Simulation summary

[r2SCAN+rVV10] amorphous Si3N4 with 4.3 NH2 and 4.3 NH per nm², reaction Ru(dmbd)(CO)3 → Ru(dmbd)(CO)2* + CO (Ru(dmbd)(CO)3 = tricarbonyl(2,3-dimethylbutadiene)ruthenium) at a full inhibitor layer of acetic acid (bound by AcOH + NH2* → C2H3O2* + NH3; 4.3 per nm²), 1.16 nm² cell (remark: not checked against measurements; its edge-sharing tetrahedra may be unusually reactive; one patch of a glass that a learned potential made; the slab has a lower form): reaction energy between isolated reactants and isolated products = 1.96 eV
[r2SCAN+rVV10] amorphous SiO2 with 4.1 OH per nm², reaction [C6H4N3]* + Mo(CO)6 → [C6H4N3]Mo(CO)5* + CO at a full inhibitor layer of benzotriazole (bound by benzotriazole + OH* → C6H4N3* + H2O; 2.1 per nm²), 1.45 nm² cell (remark: not checked against measurements; one patch of a glass that a learned potential made; the slab has a lower form): reaction energy to the adsorbed products, relative to the separated reactants = -0.07 eV, reaction energy between isolated reactants and isolated products = 0.10 eV
[optB88-vdW//rev-vdW-DF2] reaction Mo(CH2CHCH2)(Cp)* → Mo(CH2CHCH2)* + (Cp)* on Mo(111) (remark: this method puts whole depositions too far uphill): surface reaction energy ΔE, each adsorbate in its own cell = -0.41 eV
[rev-vdW-DF2] CH2CHCHCH2O(a) → CH2CHCHCHO(a) + H(a) on the Rh(111) facet (remark: not checked against measurements): surface reaction energy ΔE, each adsorbate in its own cell = -0.56 eV
[rev-vdW-DF2] the reaction RuO(PhEt)* → RuO* + PhEt* on Ru(0001), PhEt: ethylbenzene (remark: this method puts whole depositions too far uphill): surface reaction energy ΔE, each adsorbate in its own cell = -0.44 eV
[rev-vdW-DF2] NH_ads → H_ads + N_ads on Al3Ti(110), Al-terminated (remark: not checked against measurements): surface reaction energy ΔE, each adsorbate in its own cell = 0.41 eV
[rev-vdW-DF2] CH3NH* → CH2NH* + H* on the Al-terminated RuAl(100) surface (remark: not checked against measurements): surface reaction energy ΔE, each adsorbate in its own cell = 0.62 eV
[r2SCAN+rVV10//rev-vdW-DF2] reaction Al(CH3)* + H* → Al* + CH4* on Al/Co-terminated CoAl(110) (remark: this method puts whole depositions too far uphill; the slab's lower magnetic state isn't used): surface reaction energy ΔE, each adsorbate in its own cell = 1.19 eV
[rev-vdW-DF2] the reaction Ir(CH3C(O)CHC(CH2)O)* → Ir* + CH3C(O)CHC(CH2)O* on Al/Ir-terminated IrAl(110) (remark: this method puts whole depositions too far uphill): surface reaction energy ΔE, each adsorbate in its own cell = 0.10 eV
[r2SCAN+rVV10//rev-vdW-DF2] reaction Ni(acac)* → Ni* + acac* on Al/Ni-terminated NiAl(110) precovered with 12.8 Al per nm², 0.94 nm² cell, acac: acetylacetonate (remark: this method puts whole depositions too far uphill; an adsorbed state may be short-lived; the surface itself rearranges): surface reaction energy ΔE, each adsorbate in its own cell = -0.95 eV
[r2SCAN+rVV10] Si(111), with one H on each top Si atom, etch step (*Si)3SiBr + HBr(g) → (*Si)2SiBr2 + *SiH (HBr breaking the Si-Si back bond), 1.15 nm² cell (remark: not checked against measurements; other bonds change too): E(product) − E(separated reactants) = 0.42 eV
[rev-vdW-DF2//r2SCAN+rVV10] otherwise clean Si(001)-2×1, reaction Cl* + H* → HCl(g) (recombinative desorption) at the two atoms of one dimer (Ge-Cl and Ge-H), 2.36 nm² cell (remark: not checked against measurements): reaction energy ΔEr to the isolated products = 1.66 eV, ΔEr to the adsorbed product state, prior to desorption = 1.36 eV, product desorption energy = 0.30 eV
[rev-vdW-DF2] decomposition of adsorbed SiCl(CH3)2 to adsorbed SiClCH3 and adsorbed CH3 on the W(110) surface (remark: not checked against measurements): surface reaction energy ΔE, each adsorbate in its own cell = -0.12 eV
[r2SCAN+rVV10//rev-vdW-DF2] reaction of adsorbed cyclo[CCHCHCHCHCH] with adsorbed O to adsorbed cyclo[CCCHCHCHCH] and OH on Ir(211) (remark: not checked against measurements): surface reaction energy ΔE, each adsorbate in its own cell = 0.37 eV
[rev-vdW-DF2//r2SCAN+rVV10] OH-terminated amorphous Al2O3 (7.2 OH nm⁻²), reaction O-H* + MoCl5 → O-MoCl4* + HCl at a full inhibitor layer of hexanethiol (bound by HexSH + OH* → C6H13S* + H2O; 4.5 per nm²), cell footprint 1.11 nm² (remark: not checked against measurements; one patch of a glass that a learned potential made; the slab has a lower form): reaction energy between isolated reactants and isolated products = 0.51 eV
[HSE06-D3(BJ)//r2SCAN+rVV10] bare monoclinic HfO2(-111), reaction HfCl3* → HfCl2* + Cl* (further dissociation; following HfCl4 → HfCl3* + Cl*; the grafted Hf is bonded to two O of the surface), 1.31 nm² cell (remark: not checked against measurements; the initial surface has a lower form): net energy change on reaction, ΔE = 0.41 eV, reaction energy to the product, at the best site found = 0.27 eV